DFT results

| formula | space group | case | theory | remark | surface energy [J/m²] |
|---|---|---|---|---|---|
| orthorhombic PdO₂ (palladium dioxide) | Pnnm, no. 58 | (110) surface plane | r2SCAN+rVV10 | may be polar | 1.54 |